First-principles data

1. amorphous HfO2 with 6.7×10¹⁴ OH/cm², reaction [C4H9S]* + MoO2Cl2 → Cl* + [C4H9S]MoO2Cl at a full inhibitor layer of butanethiol (bound by BuSH + OH* → C4H9S* + H2O; 3.3 per nm²), less one molecule per cell,, at a gas pressure of 10 Pa, in a 1.19 nm² simulation cell: transition-state theory on optB88-vdW//r2SCAN+rVV10 (remark: not checked against measurements; from a constrained structure, not a true saddle; one patch of a glass that a learned potential made; the constraint may raise the top; with estimated vibrations) Arrhenius activation energy for reaction from the adsorbed state (400 °C) 0.47 eV, log10(k/s⁻¹) from the adsorbed state at 400 °C 9.7, log10 kr (reverse reaction, kr in s⁻¹) at 400 °C 12.2, base-10 logarithm of the reactive sticking coefficient, 400 °C -0.4